DFT results

Compound; Symmetry; Case; Theory; Result
BaCaZnAs2; Cmc21; (010) surface, 8.5 Å film; mBEEF; E_vac − E_CBM 1.70 eV
LiGaSTe; Cc; -; HSE; calculated energy gap 3.03 eV